| Compound | Space group | System | Functional | Remark | Result | expt. |
|---|---|---|---|---|---|---|
| Er$_3$Co$_2$Ge$_4$ (erbium cobalt germanide) | C2/m | - | DFT (r2SCAN) | - | shear modulus 62 GPa; Young's modulus 155 GPa | - |
| ZnSi$_2$CN$_2$ | I$\bar{4}$m2 | - | DD-r2SCANH with spin-orbit coupling | - | calculated band gap 3.79 eV | - |
| MgAl$_2$Te$_4$ (magnesium aluminum telluride) | I$\bar{4}$ | - | r2SCAN+rVV10 with the gap of HSE06, with independent particles | - | film's extinction coefficient k at 248 nm 1.88; film's refractive index n at 248 nm 3.45 | - |
| Y$_{16}$Cu$_2$P$_8$S$_7$ | P$\bar{3}$m1 | - | DFT (r2SCAN) | - | least plasma energy over polarisations 3.38 eV; ratio of the second-greatest to the greatest of the three principal plasma energies 1; share of sunlight that a flat surface absorbs 51 %; transmittance of daylight through a film 10 nm thick 79 %; plasmonic quality −ε1/ε2 at 633 nm 0.00; reflectance at 633 nm 11 % | - |
| alpha-HgS | - | - | r2SCAN+rVV10 | - | bulk modulus 25 GPa | bulk modulus = 19.4 GPa (α (cinnabar), 298 K) |
| Ti$_4$VN$_5$ (titanium vanadium nitride) | I4/m | - | DFT (r2SCAN) | - | largest atomic moment 1.43 μB; magnetisation 0.00 T; size of the spin polarisation at Fermi level 0.00 %; lead of parallel spins over the best other order -69 meV per magnetic atom | - |
| ZnTiN2 | I-42d | - | hybrid DFT (HSE06) | - | calculated least direct gap 3.76 eV; density 4.89 g/cm³; energy above competing phases 16 meV/atom | - |
| ThOs$_2$P$_2$ (thorium osmium phosphide) | Pnma | temperature: 300 | Boltzmann equation in PET-OMat, on a structure that the potential relaxed and DFT didn't | - | mean lattice thermal conductivity at 300 K by the Boltzmann equation in a learned potential 7.63 W/(m K); lattice thermal conductivity in its best direction at 300 K by the Boltzmann equation in a learned potential 9.34 W/(m K); lattice thermal conductivity in its worst direction at 300 K by the Boltzmann equation in a learned potential 6.33 W/(m K); ratio of the best direction's lattice thermal conductivity to the worst's at 300 K by the Boltzmann equation in a learned potential 1.47; mean lattice thermal conductivity with one isotope of each element at 300 K by the Boltzmann equation in a learned potential 7.71 W/(m K); mean width of the phonons, as a share of their frequency, at 300 K by the Boltzmann equation in a learned potential 0.72 % | - |
| Ba2CuF6 | Cmce | - | r2SCAN+U+rVV10, with HSE06's ε∞ | - | static dielectric constant 10.1 | - |
| LiMgCuSn intermetallic | F$\bar{4}$3m | (311) slab | DFT (r2SCAN) | perhaps lowered by a distortion | surface energy 0.53 J/m² | - |
| CuBe2AlTe4 | I-4 | - | DFT (r2SCAN) | - | volume 24.9 Å³ per atom | - |
| InGaGeAs$_2$ | Imm2 | - | r2SCAN+rVV10 | - | volume 24.7 Å³ per atom | - |
| AcRh$_3$O$_6$ (actinium rhodium oxide) | C2/m | temperature: 300 | Boltzmann equation in r2SCAN | - | mean lattice thermal conductivity at 300 K by the Boltzmann equation in r2SCAN 21.59 W/(m K); lattice thermal conductivity in r2SCAN at 300 K in the worst direction 7.60 W/(m K); ratio of the lattice thermal conductivity in r2SCAN at 300 K in the best direction to that in the worst 4.4; mean width of the phonons, as a share of their frequency, in r2SCAN at 300 K 0.7 %; share of the lattice thermal conductivity that is tunnelling between modes at 300 K by the Boltzmann equation in r2SCAN 1.34 % | - |
| Al$_4$Ge$_2$SiBS$_4$ | P3m1 | spin-orbit: if heavy | anisotropic Eliashberg theory in r2SCAN | - | superconducting temperature by anisotropic Eliashberg theory in r2SCAN, with any correction for spin-orbit coupling 0.6 K | - |
| VTcN$_4$H$_4$ | Pbcm | - | an optimally tuned hybrid (PBE-based) | - | tuned share of exact exchange at short range 7.8 %; spread of the Wannier function that it's tuned on 3.67 Å² | - |
| AgMg$_2$GaSe$_4$ (silver magnesium gallium selenide) | I$\bar{4}$2m | - | r2SCAN+rVV10 | - | calculated band gap 1.99 eV | - |